Computed values

With DFT-LDA, we obtain for MoFeBa2Se6 (space group I4/m, tetragonal) (at 1.5 GPa) (remark: doubtful) a magnetic moment per atom of 0.18 Bohr magnetons per atom.
Calculations on CsCl-type ZnDy with WC yield a magnetic moment per atom of 2.35 Bohr magnetons per atom.
With GGA-PBE, we obtain for CaMnAsBi (space group I4/mmm) (+4.5% biaxial strain in the (001) plane, other dimensions held) a magnetic moment per atom of 0.00 Bohr magnetons per atom.
With PBE+U, we obtain for Li2EuNb2O7 (space group Cmcm) a magnetic moment per atom of 0.00 Bohr magnetons per atom.
With PBE+U, we obtain for FeCs4O3 (space group P-1, triclinic) a magnetic moment per atom of 0.50 Bohr magnetons per atom.
With PBE+U, we obtain for Na2CaFeF7 (space group Ima2) a magnetic moment per atom of 0.46 Bohr magnetons per atom.
With DFT-LDA, we obtain for NiFe4 (space group Fmmm, orthorhombic) (-1.5% biaxial strain in the (001) plane, other dimensions held) a magnetic moment per atom of 1.63 Bohr magnetons per atom. In the lab, unstrained Fe0.8Ni0.2 (alloy) shows a saturation moment per atom of 2.22 μB.
With PBE+U, we obtain for Co2RbF6 (space group Imma, orthorhombic) a magnetic moment per atom of 0.11 Bohr magnetons per atom.
Calculations on VTi2WO8 (space group Pmmm, orthorhombic) with PW91 yield a magnetic moment per atom of 0.17 Bohr magnetons per atom.
Calculations on Ni2Pt3RhFe2 (space group Cmmm, orthorhombic) with GGA-PBEsol yield a magnetic moment per atom of 1.19 Bohr magnetons per atom.
With DFT-LDA, we obtain for Au4Co4YLaAs4 (space group Pm, monoclinic) (+2% uniaxial strain along [100]) a magnetic moment per atom of 0.04 Bohr magnetons per atom.
With r2SCAN meta-GGA, we obtain for AlFe2Mo (space group I4/mmm, tetragonal) (+2.25% biaxial strain in the (001) plane) a magnetic moment per atom of 0.00 Bohr magnetons per atom.
Calculations on Fe2IrPd (space group P4/mmm) (-0.8% biaxial strain in the (001) plane) with RPBE yield a magnetic moment per atom of 0.00 Bohr magnetons per atom.
Calculations on Cr2NiS2O10 (space group P-1, triclinic) with PBE+U yield a magnetic moment per atom of 0.27 Bohr magnetons per atom.
With DFT-LDA, we obtain for V3Si (space group P63/mmc) a magnetic moment per atom of 0.00 Bohr magnetons per atom.
Calculations on cubic perovskite KMnF3 (space group Pm-3m) with r2SCAN meta-GGA (remark: not the ground state) yield a magnetic moment per atom of 1.00 Bohr magnetons per atom.
With GGA-PBE, we obtain for BiGaMn6 (space group P-6m2, hexagonal) a magnetic moment per atom of 1.34 Bohr magnetons per atom.
With GGA-PBE, we obtain for HfCrAgS4 (space group P2/m, monoclinic) a magnetic moment per atom of 0.43 Bohr magnetons per atom.
Calculations on FeVC (space group P3m1, trigonal) (-0.8% uniaxial strain along [0001]) with revPBE yield a magnetic moment per atom of 0.44 Bohr magnetons per atom.
With GGA-PBE, we obtain for MnGeN2 (space group P3m1, trigonal) (+1% biaxial strain in the (0001) plane) (remark: not the ground state; doubtful) a magnetic moment per atom of 0.69 Bohr magnetons per atom.
Calculations on CrBiO3 (space group P4mm, tetragonal) with GGA-PBEsol (remark: not the ground state) yield a magnetic moment per atom of 0.60 Bohr magnetons per atom. In the lab, CrBiO3 (C2/c) shows a saturation moment per atom of 0.01 μB (in a saturating field, approximate weak net moment of antiferromagnet, below 120 K).
Calculations on RuTiSr2O6 (space group I4/m, tetragonal) (+3% uniaxial strain along [001], other dimensions held) with GGA-PBEsol yield a magnetic moment per atom of 0.20 Bohr magnetons per atom.
Calculations on Co2ZnAs (space group Fm-3m) with r²SCAN+rVV10 yield a magnetic moment per atom of 0.41 Bohr magnetons per atom.
With DFT-LDA, we obtain for siderite (FeCO3) (space group R-3c, rhombohedral) (on the lattice of MgCO3) a magnetic moment per atom of 0.80 Bohr magnetons per atom.
Calculations on Co2VGe (space group Fm-3m, cubic) (at 12 GPa) with DFT-LDA yield a magnetic moment per atom of 0.51 Bohr magnetons per atom.
Calculations on CrWO6 (space group P4/mmm, tetragonal) with GGA-PBE yield a magnetic moment per atom of 0.03 Bohr magnetons per atom.
Calculations on V3TiO8 (space group Cmmm, orthorhombic) with r2SCAN meta-GGA yield a magnetic moment per atom of 0.25 Bohr magnetons per atom.
Calculations on NiPS3 (space group C2/m, monoclinic) (+5.4% shear strain between [010] and [001]) with rev-vdW-DF2 yield a magnetic moment per atom of 0.00 Bohr magnetons per atom.
Calculations on Ni4O5 (space group Cmcm) with LDA+U yield a magnetic moment per atom of 0.67 Bohr magnetons per atom.
With r2SCAN meta-GGA, we obtain for Cr2Bi2Co2O9 (space group P2_1/c, monoclinic) a magnetic moment per atom of 0.00 Bohr magnetons per atom.
Calculations on Mn2P2S3Se3 (space group Cm) (-0.5% biaxial strain in the (001) plane) with PBE0 yield a magnetic moment per atom of 0.00 Bohr magnetons per atom.
Calculations on GaEuO3 (space group C2/m, monoclinic) (+1.6% uniaxial strain along [100], other dimensions held) with GGA-PBEsol yield a magnetic moment per atom of 1.20 Bohr magnetons per atom.